Computed values

crystal, symmetry, case, theory, result
rhombohedral B13C2, -, "inner-shell 1s electrons of B atoms, reference: ZrB2, in space group 191", r2SCAN, binding energy below the Fermi energy 186.22 eV; XPS chemical shift -1.68 eV; core-level shift excluding final-state screening -1.89 eV; screening contribution to ΔEB 0.20 eV
cubic Ti4CN3, "Pm-3m, #221", inner-shell 1s electrons of C atoms, HSE06, binding energy below the Fermi energy 281.85 eV
cubic Al2Mo3C, "P4_132, #213", "inner-shell 3d electrons of Mo atoms, reference: molybdenum, in space group 229", r2SCAN, binding energy below the Fermi energy 227.74 eV; XPS chemical shift -0.16 eV; core-level shift excluding final-state screening 0.09 eV; screening contribution to ΔEB -0.25 eV
α-IrV, -, "inner-shell 2p electrons of V atoms, reference: vanadium, in space group 229", r2SCAN, binding energy below the Fermi energy 512.80 eV; XPS chemical shift 0.70 eV; core-level shift excluding final-state screening 0.69 eV; screening contribution to ΔEB 0.02 eV
La2BiO2, I4/mmm, O 1s core level, HSE06, binding energy below the Fermi energy 528.89 eV
mohite (SnCu2S3), -, "inner-shell 3d electrons of Sn atoms, reference: white tin, in space group 141", r2SCAN, binding energy below the Fermi energy 486.49 eV; XPS chemical shift 1.59 eV; core-level shift excluding final-state screening 1.15 eV; screening contribution to ΔEB 0.44 eV
Sr5Si3, I4/mcm, "Si 2p core level, reference: silicon, in space group 227", r2SCAN, binding energy below the Fermi energy 97.62 eV; XPS chemical shift -1.17 eV; core-level shift excluding final-state screening -0.68 eV; screening contribution to ΔEB -0.48 eV
FePd2Se2, Ibam, "Fe 2p core level, reference: LaFePO, in space group 129", r2SCAN, binding energy below the Fermi energy 707.31 eV; XPS chemical shift 0.51 eV; core-level shift excluding final-state screening 0.63 eV; screening contribution to ΔEB -0.12 eV